Simulation summary

Within DFT-PBEsol, Pr3TmO6 (R-3) is found to have an energy to promote an f electron to empty band states (Hubbard-I limit) of 6.1 eV.

Gd2ZrO5 (Cmcm) was studied in DFT-PBEsol, where its energy to promote an f electron to empty band states (Hubbard-I limit) equals 9.4 eV.

Within DFT-PBEsol, SmOF (R-3m) is found to have an energy to promote an f electron to empty band states (Hubbard-I limit) of 7.2 eV.